Relaxed structures from a DFT study of an ordered monolayer of the phosphonic acid C10H6F17O3P (R-PO(OH)2 → RPO3H* + ½ H2, R = 1H,1H,2H,2H-perfluorodecyl) on bare Co(0001)

They can include metastable forms, forms that only their symmetry keeps from distorting, and reference structures, such as a clean host or a free molecule. Many lattices were held, and may come from another functional. Learned potentials proposed many of the starting structures, and made any amorphous part.

A slab (10 C, 28 Co, 17 F, 5 H, 3 O and 1 P atoms, net moment 46.1 μB), relaxed in rev-vdW-DF2 with the first 14 atoms held:
64
Lattice="-6.1583 2.1333 0 -4.9267 -4.2666 0 0 0 42" pbc="T T F"
Co -7.39 -2.844 1
Co -4.927 -2.844 1
Co -8.622 -0.711 1
Co -6.158 -0.711 1
Co -3.695 -0.711 1
Co -1.232 -0.711 1
Co -4.927 1.422 1
Co -6.158 -3.555 3.001
Co -9.853 -1.422 3.001
Co -7.39 -1.422 3.001
Co -4.927 -1.422 3.001
Co -2.463 -1.422 3.001
Co -6.158 0.711 3.001
Co -3.695 0.711 3.001
Co -7.383 -2.842 5.023
Co -4.944 -2.849 5.024
Co -8.629 -0.693 5.032
Co -6.161 -0.684 5.032
Co -3.678 -0.715 5.03
Co -4.944 1.417 5.038
Co -1.234 -0.716 5.108
Co -9.848 -1.43 6.935
Co -7.407 -1.414 6.922
Co -4.931 -1.416 6.917
Co -3.69 0.73 6.928
Co -6.147 -3.512 7.002
Co -2.518 -1.429 7.062
Co -6.128 0.685 7.083
O -2.634 -1.321 9.107
O -6.179 0.632 9.146
O -6.01 -3.507 9.22
H -6.789 -2.942 9.427
P -1.293 -0.827 9.627
F -8.182 -2.798 10.77
C -1.314 -0.838 11.444
H -7.296 0.245 11.729
H -3.483 -0.854 11.753
H -0.44 -0.266 11.777
C -7.744 -3.126 12.048
F -6.575 -2.412 12.25
C -2.587 -0.354 12.156
F -9.437 -1.464 12.393
C -8.843 -2.537 13.007
H -2.518 -0.606 13.227
F -4.869 0.758 13.19
F -7.536 -0.953 14.203
C -8.356 -2.028 14.406
F -4.033 -2.677 14.75
F -7.646 -3.021 15.027
C -9.519 -1.572 15.361
F -5.452 1.652 15.547
F -7.963 -0.278 16.672
C -9.065 -1.074 16.782
F -4.021 -1.106 17.016
F -5.252 -2.94 17.243
C -4.034 -2.381 17.511
F -8.742 -2.164 17.535
C -3.859 -2.319 19.065
F -5.981 -1.224 19.317
F -2.544 -2.096 19.362
F -4.176 0.021 19.514
F -4.239 -3.516 19.593
C -4.701 -1.197 19.76
F -4.695 -1.408 21.093

A slab (10 C, 28 Co, 17 F, 5 H, 3 O and 1 P atoms, net moment 46.2 μB), relaxed in rev-vdW-DF2 with the first 14 atoms held:
64
Lattice="-6.1583 2.1333 0 -4.9267 -4.2666 0 0 0 42" pbc="T T F"
Co -7.39 -2.844 1
Co -4.927 -2.844 1
Co -8.622 -0.711 1
Co -6.158 -0.711 1
Co -3.695 -0.711 1
Co -1.232 -0.711 1
Co -4.927 1.422 1
Co -6.158 -3.555 3.001
Co -9.853 -1.422 3.001
Co -7.39 -1.422 3.001
Co -4.927 -1.422 3.001
Co -2.463 -1.422 3.001
Co -6.158 0.711 3.001
Co -3.695 0.711 3.001
Co -7.41 -2.849 5.024
Co -4.93 -2.826 5.023
Co -8.629 -0.707 5.012
Co -1.217 -0.719 5.029
Co -6.149 -0.695 5.065
Co -3.706 -0.692 5.059
Co -4.933 1.406 5.074
Co -6.159 -3.549 6.914
Co -9.847 -1.415 6.935
Co -7.404 -1.414 6.926
Co -2.466 -1.436 6.932
Co -4.931 -1.451 7.008
Co -6.2 0.737 7.077
Co -3.652 0.725 7.052
O -3.594 0.684 9.074
O -6.212 0.81 9.148
O -4.926 -1.432 9.289
H -5.781 -1.879 9.482
P -4.916 0.187 9.642
H -2.995 -1.003 11.125
C -4.812 0.22 11.441
H -5.72 -0.263 11.837
H -4.85 1.272 11.764
C -3.522 -0.478 11.938
H -2.821 0.258 12.357
F -4.678 -2.483 12.506
F -8.164 -0.798 12.603
C -3.849 -1.491 13.013
C -2.586 -2.192 13.612
F -1.704 -1.214 13.982
F -4.54 -0.886 14.042
F -9.863 -1.988 14.439
F -7.17 -2.487 14.458
C -8.999 -1.004 14.839
C -7.709 -1.686 15.43
F -3.423 -2.405 15.829
F -6.813 -0.712 15.753
F -1.16 0.269 16.353
F -3.928 0.718 16.383
C -7.969 -2.564 16.712
C -6.679 -3.23 17.316
F -5.813 -2.243 17.69
F -8.519 -1.77 17.677
F -2.86 -0.889 18.215
F -6.27 0.811 18.272
C -2.017 0.125 18.564
C -0.735 -0.535 19.178
F -2.599 0.868 19.549
F -4.794 -3.867 19.618
F -7.274 0.831 20.223
